Task: estimate the ωB97M-V//ωB97X-D3(BJ) result for the gas-phase oxidative-addition pathway from RhCl3 + N2H4 to Rh(NH2)2Cl3 (remark: spin-contaminated).
Answer: quantum tunnelling correction factor at 100 °C from the Eckart model for the highest transition state 1.1, quantum tunnelling correction factor at 200 °C from the Eckart model for the highest transition state 1.1, quantum tunnelling correction factor at 300 °C from the Eckart model for the highest transition state 1.1 and quantum tunnelling correction factor at 400 °C from the Eckart model for the highest transition state 1

Task: estimate the ωB97M-V//ωB97X-D3(BJ) result for the homogeneous gas reaction AlF3 + GeH2 → Al(GeH2F)F2 (bond insertion).
Answer: quantum tunnelling correction factor at 100 °C from the Eckart model for the highest transition state 1, quantum tunnelling correction factor at 200 °C from the Eckart model for the highest transition state 1, quantum tunnelling correction factor at 300 °C from the Eckart model for the highest transition state 1 and quantum tunnelling correction factor at 400 °C from the Eckart model for the highest transition state 1

Task: estimate the ωB97M-V//ωB97X-D3(BJ) result for the gas-phase oxidative addition IrH(CO)3 + CH3CH2I → IrH(C2H5)I(CO)3.
Answer: quantum tunnelling correction factor at 100 °C from the Eckart model for the highest transition state 1.2, quantum tunnelling correction factor at 200 °C from the Eckart model for the highest transition state 1.1, quantum tunnelling correction factor at 300 °C from the Eckart model for the highest transition state 1.1 and quantum tunnelling correction factor at 400 °C from the Eckart model for the highest transition state 1.1

Task: estimate the ωB97M-V//ωB97X-D3(BJ) result for the ligand-exchange pathway from WBr5 + SiH2Cl2 to WBr4Cl + SiH2BrCl in the gas phase.
Answer: quantum tunnelling correction factor at 100 °C from the Eckart model for the highest transition state 1, quantum tunnelling correction factor at 200 °C from the Eckart model for the highest transition state 1, quantum tunnelling correction factor at 300 °C from the Eckart model for the highest transition state 1 and quantum tunnelling correction factor at 400 °C from the Eckart model for the highest transition state 1

Q: What does ωB97M-V//ωB97X-D3(BJ) give for the gas-phase addition reaction between MoO2(acac)2 and NH3 that gives Mo(NH2O)(acac)2(OH) (acac: acetylacetonate)?
A: The κ_Eckart at 100 °C for the highest TS on the triplet path is 2.7, the κ_Eckart at 200 °C for the highest TS on the triplet path is 1.8, the κ_Eckart at 300 °C for the highest TS on the triplet path is 1.5 and the κ_Eckart at 400 °C for the highest TS on the triplet path is 1.3.

Q: What does ωB97M-V//ωB97X-D3(BJ) give for the gas-phase protolysis RhCp(CO)2 + CH3C(O)OH → Rh(CH3C(O)O)(CO)2 + CpH?
A: The quantum tunnelling correction factor at 100 °C from the Eckart model for the highest transition state is 5, the quantum tunnelling correction factor at 200 °C from the Eckart model for the highest transition state is 2.6, the quantum tunnelling correction factor at 300 °C from the Eckart model for the highest transition state is 1.9 and the quantum tunnelling correction factor at 400 °C from the Eckart model for the highest transition state is 1.6.

Q: What does ωB97M-V//ωB97X-D3(BJ) give for the gas-phase protolysis Ti(CH3)Cl3 + H2O2 → Ti(CH3)(OOH)Cl2 + HCl?
A: The quantum tunnelling correction factor at 100 °C from the Eckart model for the highest transition state is 1.2, the quantum tunnelling correction factor at 200 °C from the Eckart model for the highest transition state is 1.1, the quantum tunnelling correction factor at 300 °C from the Eckart model for the highest transition state is 1.1 and the quantum tunnelling correction factor at 400 °C from the Eckart model for the highest transition state is 1.1.

Task: estimate the ωB97M-V//ωB97X-D3(BJ) result for the gas-phase oxidative addition Rh(CH2CHCH2)(CO)2 + H2S → RhH(CH2CHCH2)(SH)(CO)2.
Answer: quantum tunnelling correction factor at 100 °C from the Eckart model for the highest transition state 1.4, quantum tunnelling correction factor at 200 °C from the Eckart model for the highest transition state 1.2, quantum tunnelling correction factor at 300 °C from the Eckart model for the highest transition state 1.1 and quantum tunnelling correction factor at 400 °C from the Eckart model for the highest transition state 1.1

Task: estimate the ωB97M-V//ωB97X-D3(BJ) result for the gas-phase proton-transfer reaction TaI5 + H2O2 → Ta(OOH)I4 + HI.
Answer: quantum tunnelling correction factor at 100 °C from the Eckart model for the highest transition state 1.6, quantum tunnelling correction factor at 200 °C from the Eckart model for the highest transition state 1.4, quantum tunnelling correction factor at 300 °C from the Eckart model for the highest transition state 1.2 and quantum tunnelling correction factor at 400 °C from the Eckart model for the highest transition state 1.2

Task: estimate the ωB97M-V//ωB97X-D3(BJ) result for the gas-phase abstraction Ru(PhEt)(chd) + F → Ru(cyclo[C(CH2CH2)CHCHCHCHCH])(chd) + HF (PhEt: ethylbenzene, chd: 1,3-cyclohexadiene).
Answer: quantum tunnelling correction factor at 100 °C from the Eckart model for the highest transition state 1, quantum tunnelling correction factor at 200 °C from the Eckart model for the highest transition state 1, quantum tunnelling correction factor at 300 °C from the Eckart model for the highest transition state 1 and quantum tunnelling correction factor at 400 °C from the Eckart model for the highest transition state 1

Q: What does ωB97M-V//ωB97X-D3(BJ) give for the gas-phase abstraction Si(CH3)3(N(CH3)2) + Cl → Si(CH2)(CH3)2(N(CH3)2) + HCl?
A: The quantum tunnelling correction factor at 100 °C from the Eckart model for the highest transition state is 1, the quantum tunnelling correction factor at 200 °C from the Eckart model for the highest transition state is 1, the quantum tunnelling correction factor at 300 °C from the Eckart model for the highest transition state is 1 and the quantum tunnelling correction factor at 400 °C from the Eckart model for the highest transition state is 1.